Calculated properties

Task: estimate the GGA-PBEsol result for silicon substituting for carbon (next to 2 Mo, 1 Ti and 3 Zr) in Zr2TiMoC4 [P-1] (1 of 16 replaced).
Answer: substitution energy 2.04 eV

Q: What does r²SCAN give for scandium substituting for yttrium in LaY2Pd9 [P4/mmm] (1 of 4 replaced)?
A: The substitution energy is 0.17 eV.

Task: estimate the PET-OMat-S (machine-learned potential) result for germanium substituting for phosphorus in SrHfP2O8 [C2/m] (1 of 6 replaced).
Answer: substitution energy 4.36 eV

Task: estimate the GGA-PBEsol result for lutetium substituting for barium in Ba2IrO4 [I4/mmm] (1 of 10 replaced).
Answer: substitution energy -0.93 eV

Q: What does r²SCAN give for silicon substituting for aluminum in SrTaIr2Al [I-4m2] (1 of 5 replaced)?
A: The substitution energy is 0.25 eV.

Task: estimate the r²SCAN result for phosphorus substituting for nitrogen (site 2 of 2) in Sc5MoN6 [C2/m] (1 of 18 replaced).
Answer: substitution energy 3.49 eV

Q: What does r²SCAN give for zinc substituting for gallium (site 2 of 3) in Ca2PtPd3Ga4 [C222] (1 of 12 replaced) (remark: doubtful: it includes the strain energy of another functional's geometry)?
A: The substitution energy is 0.27 eV.

Q: What does MACE-MPA-0 (machine-learned potential) give for chromium substituting for manganese (next to 6 Co and 2 Mn) in Mn4Co3 [R-3] (1 of 16 replaced)?
A: The substitution energy is 0.31 eV.

Q: What does MACE-MPA-0 (machine-learned potential) give for bromine substituting for tellurium (site 5 of 6) in Mg2Cd5STe6 [Cm] (1 of 12 replaced)?
A: The substitution energy is -0.18 eV.

Task: estimate the r²SCAN result for nickel substituting for gold in Sr5Au2Ag [Fmmm] (1 of 8 replaced).
Answer: substitution energy 2.01 eV

Q: What does OFR2 give for lead substituting for aluminum (site 2 of 4) in TiWPt2Al4 [Pmm2] (1 of 16 replaced) (remark: doubtful: it includes the strain energy of another functional's geometry)?
A: The substitution energy is 2.54 eV.

Task: estimate the GGA-PBEsol result for cadmium substituting for palladium (13-fold site) in Pd6Al5 [C2/m] (1 of 18 replaced) (remark: doubtful: a label or description may not fit the structure that was computed).
Answer: substitution energy 0.84 eV

Q: What does GGA-PBEsol give for gadolinium substituting for yttrium (14-fold site) in La2Y2O [P4/mmm] (1 of 12 replaced)?
A: The substitution energy is 0.07 eV.

Task: estimate the r2SCAN+D3(BJ) result for aluminum substituting for gallium (site 2 of 8) in ordered GaP0.625As0.375 [P3m1] (1 of 24 replaced).
Answer: substitution energy -0.41 eV

Task: estimate the HSE result for germanium substituting for tin in Ag2FeSnS4 [Fmm2] (1 of 4 replaced) (remark: doubtful: it includes the strain energy of another functional's geometry).
Answer: substitution energy 0.09 eV

Task: estimate the GGA-PBEsol result for In substituting for Tl in YbPdTl [P31m] (1 in 9).
Answer: substitution energy -0.39 eV

Task: estimate the GGA-PBEsol result for sulfur substituting for tin in antiperovskite Ca3SnO [Pm-3m] (1 of 7 replaced).
Answer: substitution energy 0.41 eV

Task: estimate the HSE result for zirconium substituting for scandium (site 1 of 2) in YSc3Sb4 [Cmmm] (1 of 12 replaced).
Answer: substitution energy 0.68 eV

Q: What does r²SCAN give for Cl substituting for Se (next to 6 Pb) in Pb4SnS3Se2 [Cm] (1 in 6)?
A: The substitution energy is -0.17 eV.

Task: estimate the GGA-PBEsol result for tantalum substituting for molybdenum (site 2 of 2) in K2Mo3As3 [P-6m2] (1 of 12 replaced).
Answer: substitution energy 0.08 eV

Task: estimate the MACE-MPA-0 (machine-learned potential) result for calcium substituting for tin in L12 Pd3Sn [Pm-3m] (1 of 8 replaced).
Answer: substitution energy -0.03 eV

Task: estimate the HSE result for scandium substituting for yttrium in yttrium tetraboride [P4/mbm] (1 of 8 replaced).
Answer: substitution energy 0.75 eV

Q: What does HSE give for cadmium substituting for palladium in Pt5Pd [P4/mmm] (1 of 4 replaced)?
A: The substitution energy is -1.20 eV.

Q: What does SCAN+rVV10 give for arsenic substituting for germanium in ordered Ge0.125Si0.875 [R-3m] (in-plane biaxial strain of +0.8%, (0001) orientation (pseudocubic {111}), 1-in-4 substitution) (remark: doubtful: it includes the strain energy of another functional's geometry)?
A: The substitution energy is -0.33 eV.